Computed values

Task: estimate the scalar-relativistic r2SCAN result for an isolated pair of neutral N and Si atoms (lowest electronic state found, classical scattering by the repulsive part of the potential, Si striking N at rest, by laboratory energy) (remark: not checked against measurements).
Answer: −(1/N)(dE/dx)_n at E = 301 eV 261 eV Å², −(1/N)(dE/dx)_n at E = 902 eV 392 eV Å² and −(1/N)(dE/dx)_n at E = 3005 eV 547 eV Å²

Task: estimate the scalar-relativistic r2SCAN result for the isolated neutral Rh–Ag diatomic system (lowest-lying state found, classical elastic scattering, repulsive part of the interaction, Ag initially at rest, vs. Rh lab kinetic energy) (remark: not checked against measurements).
Answer: −(1/N)(dE/dx)_n at E = 195 eV 485 eV Å², −(1/N)(dE/dx)_n at E = 586 eV 935 eV Å², −(1/N)(dE/dx)_n at E = 1954 eV 1790 eV Å² and −(1/N)(dE/dx)_n at E = 5862 eV 2980 eV Å²